Computed values

When a neutral N interstitial in VPt2Pd (P4/mmm) (32-atom cell) is calculated with HSE03, the DOS near E_F (about ±0.4 eV) is 0.512 states/eV per atom, the degree of spin polarisation around E_F is 25.12 %, the net spin magnetisation per cell is 13.67 Bohr magnetons and the maximum spin magnetic moment on a single atom is 1.891 Bohr magnetons.

When Sr3Nb2O7 (I4/mmm) is calculated with LDA, the DOS near E_F (about ±0.4 eV) is 0.229 states/eV per atom.